Formula & Functional & Energy liberated by reaction with solid Al [eV per Al atom] & Weight gain in the first step of aluminum uptake [%] \\
\hline
zircon-type ZrSiO$_{4}$ & DFT (r2SCAN) & 1.31 & 39.3 \\